When the vacancy–H complex (V_O–H_i) in zircon-type ZrSiO4 (q = -2, point group C1) is calculated with PBEsol at r²SCAN's lattice, the shortest defect bond length d_H-Zr from a single-k-point calculation in the 96-site supercell is 1.896 Å.